{"formula": "oxygen vacancy in low-density amorphous InGaZnO4 (5.53 g/cm³)", "case": "structure 3, 168 atoms per cell", "xc": "HSE06 (relaxed in HSE06) + transition-state theory with r2SCAN prefactors", "remark": "a learned potential made the glass; not checked against measurements; corrected for the glass's own relaxation", "log10 of the defect's diffusivity in cm²/s (charge +2, at 100 °C)": -18.8, "log10 of the defect's diffusivity in cm²/s (charge +2, at 200 °C)": -15.3, "log10 of the defect's diffusivity in cm²/s (charge +2, at 300 °C)": -12.9, "log10 of the defect's diffusivity in cm²/s (charge +2, at 400 °C)": -11.3}